DFT results

formula & case & method & remark & energy cost of removal at the easiest site found, with any ligands abstracted from the surface [eV] \\
\hline
Si0.5Ge0.5(100)-(2×1), with one H on each dimer atom, after adsorbing 13.1 O per nm² & removal of one surface atom as GeH(g), 1.23 nm² cell & rev-vdW-DF2//r²SCAN+rVV10 & not checked against measurements; a rebuilt layer, which a real surface needn't reach; an upper bound; one random arrangement of the alloy & 3.25 \\